When the oxidative attack of aqueous H₂O₂, accompanied by the H₃O⁺ ion, on the Ga–As bond of the Ga(OH)₂(H₂O)-AsH₂ cluster representing GaAs (3 extra explicit H2O, preassociated etchant at 1 mol/L, multistep oxidation) is calculated with LC-ωPBE-D3(BJ)/SMD//B3LYP-D4 (remark: this method missed its lab check; the change with temperature is unreliable; the metal has fewer neighbors than in many solids, so may react far more easily than its film; the metal may hold too few waters; ωB97M-V's barriers on metals are below measured ones), the log10 of the Eyring rate per bond in s⁻¹ (80 °C, 1 mol/L of preassociated etchant) is -6.0.
We ran ωB97M-V/C-PCM//B3LYP-D4 on HF cleavage of the Si-O bond of Si(CH₂Cl)(CH₃)₂-OSiH₃, a cluster model of a silylated oxide or low-k film, in water (3 additional explicit water molecules, 1 M etchant, associative mechanism) (remark: this method missed its lab check; the change with temperature is unreliable) and found that its log10 of the Eyring rate per bond in s⁻¹ (80 °C, 1 mol/L of etchant) is -6.0.